First-principles data

La6Ge2AsTe3 in P-1, triclinic, neutral Te vacancy defect (site 2 of 2), 36-atom cell | hybrid DFT (HSE06) | average DOS within approximately ±0.4 eV of the Fermi level: 0.312 states/eV per atom
RhNi in I41/amd, tetragonal, neutral Rh vacancy defect, 36-atom cell | hybrid DFT (HSE06) | average DOS within approximately ±0.4 eV of the Fermi level: 0.887 states/eV per atom
Mg6IrZn in I4/mmm, tetragonal, Cu at the Zn position, 1 in 9 | r2SCAN+rVV10+SOC | average DOS within approximately ±0.4 eV of the Fermi level: 0.300 states/eV per atom
ScZrTi2P2 in I4mm, tetragonal | mBEEF | average DOS within approximately ±0.4 eV of the Fermi level: 0.716 states/eV per atom
Ag7Al in Fm-3m, cubic, Ga at the Al position, 1 in 4 | HSE12 (remark: doubtful) | average DOS within approximately ±0.4 eV of the Fermi level: 0.184 states/eV per atom
La2HfRh4Ge3 in P-4m2, tetragonal, neutral Rh vacancy defect (site 2 of 3), 30-atom cell | vdW-DF2 | average DOS within approximately ±0.4 eV of the Fermi level: 0.651 states/eV per atom
HfZr3N4 in P-6m2 | DFT (r2SCAN) | average DOS within approximately ±0.4 eV of the Fermi level: 0.255 states/eV per atom
hexagonal Ti5Si3, W at the Ti position (8-fold site), 1 in 20 | r2SCAN-L | average DOS within approximately ±0.4 eV of the Fermi level: 0.709 states/eV per atom